Computed values

## low-density a-InGaZnO₄ model with ρ = 5.24 g·cm⁻³, O atom (bonded to 3 In and 1 Ga; 3.04 Å from the defect) (the higher in shift of 2 such) at an O vacancy holding one H (charge +1; as H on metal; the missing O was bonded to 2 Ga and 1 Zn; nearest metals Ga at 1.8 Å, Ga at 2.1 Å, Zn at 2.7 Å, In at 3.6 Å and In at 3.9 Å)
r²SCAN results
remark: not checked against measurements; a learned potential made the glass; without the cell's charged background, about 0.2 eV higher per unit of positive charge; with the core hole its sign may differ
initial-state O 1s binding-energy shift (relative to its element's mean in the defect-free film): 0.70 eV
initial-state O 1s binding-energy shift (relative to the same atom without the defect): 0.35 eV